Simulation summary

## InGaZnO4 with an amorphous structure, Zn atom (bonded to 4 O at 1.89 to 1.99 Å), quenched structure 6, no defects
r2SCAN with semicore states results
remark: such values missed their lab check; a learned potential made the glass
⁶⁷Zn NQCC (C_Q): -19.3 MHz